Calculated properties

HSE06 hybrid DFT predicts that Hf2TlC in P63/mmc (+3% uniaxial strain along [0001]) has a DOS within ~0.2 eV of E_F of 0.167 states/eV per atom.
HSE06 hybrid DFT predicts that LiCuAg3Zn4 in Imm2 ((010) biaxial strain, ε = +1.5%) has a DOS within ~0.2 eV of E_F of 0.229 states/eV per atom, an energy relative to the unstrained structure of 3.269 meV atom⁻¹ and a mean in-plane stress σ_∥ (positive = tensile) of 2.314 GPa.
AM05 predicts that NiGaSn2O6 in R3 has a DOS within ~0.2 eV of E_F of 0.329 states/eV per atom, a spin polarisation in the vicinity of the Fermi level of -79.89 % and a maximum site-projected spin moment of 1.296 Bohr magnetons.
GGA-PBEsol predicts that TcPt3O6 in Cmmm ((010) biaxial strain, ε = +1.5%) has a DOS within ~0.2 eV of E_F of 0.430 states/eV per atom, an energy relative to the unstrained structure of 5.497 meV atom⁻¹ and a mean in-plane stress σ_∥ (positive = tensile) of 5.326 GPa.
DFT-LDA gives ScAuAl in P-62m (on the lattice of ScAuIn) a DOS within ~0.2 eV of E_F of 0.364 states/eV per atom.
DFT-LDA predicts that MgZrPd2 in Fm-3m has a DOS within ~0.2 eV of E_F of 0.637 states/eV per atom, an average band velocity magnitude at E_F of 5.117 10⁵ m/s, a Voigt–Reuss–Hill shear modulus of 40.03 GPa, a polycrystalline Young's modulus (Hill) of 110.1 GPa, a single-crystal elastic constant C11 of 180.5 GPa and a single-crystal elastic constant C12 of 130.0 GPa.
MS2 predicts that Ti2MnIn in P4/mmm (at a pressure of 4 GPa) has a DOS within ~0.2 eV of E_F of 0.363 states/eV per atom and an average band velocity magnitude at E_F of 2.675 10⁵ m/s.
HSE06 hybrid DFT gives Zr2WAg in P4/mmm a DOS within ~0.2 eV of E_F of 0.589 states/eV per atom and an average band velocity magnitude at E_F of 5.484 10⁵ m/s.
OFR2 gives HgSnS in Cmcm (at 1 GPa) a DOS within ~0.2 eV of E_F of 0.088 states/eV per atom.
r2SCAN meta-GGA predicts that CaFeIrGe2 in I-4m2 ((100) biaxial strain, ε = -0.75%) has a DOS within ~0.2 eV of E_F of 0.532 states/eV per atom, a spin polarisation in the vicinity of the Fermi level of -11.12 %, a maximum site-projected spin moment of 2.759 Bohr magnetons, an energy relative to the unstrained structure of 1.188 meV atom⁻¹ and a mean in-plane stress σ_∥ (positive = tensile) of -1.432 GPa.
WC gives LaZrPd6 in P4/mmm (+1.5% [100] uniaxial strain) a DOS within ~0.2 eV of E_F of 0.189 states/eV per atom.
SCAN gives VW2 in P21/m a DOS within ~0.2 eV of E_F of 0.583 states/eV per atom.